First-principles data

Crystal, Symmetry, measured, Functional, Result
YMo5, P21/c, -, DFT-r2SCAN, formation energy 0.06 eV/atom
Cd3InCr8AsS15, Pm, -, DFT-r2SCAN, shear modulus 35 GPa; Young's modulus 92 GPa
PtGe3, P-3m1, -, DFT-r2SCAN, volume 19.8 Å³/atom
calcium difluoride (CaF2), P4/nmm, CaF2 (Fm-3m): formation enthalpy = -290.3 kcal/mol, DFT-r2SCAN, formation energy -4.15 eV/atom